Simulation summary

| formula | case | functional | vibrational wavenumber of S in the frozen host (lowest of its three modes) [cm⁻¹] | middle of the three vibrational frequencies of S (host atoms fixed) [cm⁻¹] | vibrational wavenumber of S in the frozen host (highest of its three modes) [cm⁻¹] |
|---|---|---|---|---|---|
| S adsorbed on Si-terminated ZrSi2(021) | axes c < a < b, 1.6×10¹⁴ S atoms/cm², most stable site | rev-vdW-DF2 | 195 | 207 | 349 |